1. amorphous In-Ga-Zn oxide (In:Ga:Zn = 2:3:1), Ga atom (bonded to 5 O at 1.84 to 2.29 Å) (the higher in coupling of 2 such), defect-free, quenched sample 7: HSE06 on r2SCAN geometries (remark: such values missed their lab check; a learned potential made the glass) ⁷¹Ga quadrupolar coupling constant C_Q 18.9 MHz
2. amorphous Ga-Zn-O with Ga:Zn = 2:1, Ga atom (bonded to 3 O; to 4 O without the defect; 1.84 Å from the defect) at an O vacancy (charge 0; the missing O was bonded to 2 Ga and 1 Zn; nearest metals Zn at 1.5 Å, Ga at 1.6 Å, Ga at 1.8 Å, Ga at 3.1 Å and Ga at 3.3 Å): HSE06 on r2SCAN geometries (remark: such values missed their lab check; a learned potential made the glass) ⁷¹Ga quadrupolar coupling constant C_Q 22.5 MHz
3. non-crystalline Ga2O3, Ga atom (bonded to 4 O; 3.37 Å from the defect) at an O vacancy holding one H (charge -1; as H on metal; the missing O was bonded to 3 Ga; nearest metals Ga at 1.6 Å, Ga at 1.9 Å, Ga at 2.1 Å, Ga at 3.2 Å and Ga at 3.4 Å): LAK on r2SCAN geometries (remark: such values missed their lab check; a learned potential made the glass; metals trap two of the electrons; the sign means little, as η is near 1) ⁷¹Ga quadrupolar coupling constant C_Q -11.8 MHz
4. amorphous In-Ga-O with In:Ga = 1:5, Ga atom (bonded to 4 O; 3.24 Å from the defect) at an O vacancy holding two H (charge +2; as one H on metal and a hydroxyl; the missing O was bonded to 3 Ga; nearest metals Ga at 1.8 Å, Ga at 2.1 Å, Ga at 2.1 Å, Ga at 3.1 Å and Ga at 3.6 Å): HSE06 on r2SCAN geometries (remark: such values missed their lab check; a learned potential made the glass) ⁷¹Ga quadrupolar coupling constant C_Q -14.8 MHz